Computed values

compound & case & method & remark & average high-frequency dielectric constant ε∞ \\
\hline
polar o-Hf0.5Zr0.5O2 with 9.38% of the cations replaced by Sr and 4.69% of the O sites left vacant as compensation & 0 GPa, Zr15Hf14Sr3O61 quasirandom supercell, single configuration & LDA & not checked against measurements & 5.10 \\
yttrium-doped tetragonal HfO2 (P42/nmc), 6.25% of cation sites, with O vacancies on 1.56% (compensating) plus 1.56% (uncompensated) of O sites & 0 GPa, Hf30Y2O62 quasirandom supercell, single configuration & LDA & not checked against measurements; the atoms moved further after the cell was relaxed, which leaves some stress & 5.37 \\
polar o-Hf0.5Zr0.5O2 with 6.25% of the cations replaced by Mn and 3.12% of the O sites left vacant as compensation & 0 GPa, Hf15Zr15Mn2O62 quasirandom supercell, single configuration & r²SCAN+rVV10 & not checked against measurements & 4.86 \\
polar orthorhombic (Pca21) HfO2 with La on 12.5% of the cation sites, Ge on 6.25% of the cation sites and compensating vacancies on 3.12% of the O sites & stress-free, one quasi-random Hf26La4Ge2O62 cell & HSE06 & not checked against measurements; the polar phase is strongly distorted & 4.28 \\
tetragonal (P42/nmc) ZrO2 with Ti on 12.5% of the cation sites & stress-free, one quasi-random Zr28Ti4O64 cell & LDA & not checked against measurements & 5.74 \\
tetragonal (P42/nmc) Hf0.5Zr0.5O2 with Ga on 12.5% of the cation sites and compensating vacancies on 3.12% of the O sites & clamped to the polar phase's (111) plane at -2% biaxial strain, in its own lowest orientation, one quasi-random Hf14Zr14Ga4O62 cell & r2SCAN & not checked against measurements; the tetragonal cell is distorted, and is tetragonal only on average & 4.76 \\
tetragonal (P42/nmc) Hf0.5Zr0.5O2 with Y on 6.25% of the cation sites, Sc on 6.25% of the cation sites and compensating vacancies on 3.12% of the O sites & stress-free, one quasi-random Hf14Zr14Y2Sc2O62 cell & LDA & not checked against measurements & 5.28 \\
polar orthorhombic (Pca21) HfO2 with Ga on 12.5% of the cation sites and Ta on 12.5% of the cation sites & stress-free, one quasi-random Hf24Ga4Ta4O64 cell & r²SCAN+rVV10 & not checked against measurements & 4.80 \\